First-principles data

Within r2SCAN+rVV10, the reaction O-Al(OH)(OiPr)* + H2O → O-Al(OH)2* + iPrOH (co-reactant's ligand exchange; following O-H* + AlMe2(OiPr) → O-AlMe(OiPr)* + CH4 and then O-AlMe(OiPr)* + H2O → O-Al(OH)(OiPr)* + CH4; the grafted Al is bonded to one O and one OH of the surface) on α-cristobalite SiO$_2$(101) with a single-silanol surface concentration of 4.9 × 10¹⁴ cm⁻² (in-plane supercell area of 1.63 nm²) (remark: charges from the smooth valence density) is found to have a transition-state Bader charge of the reacting aluminum atom of 2.48 e.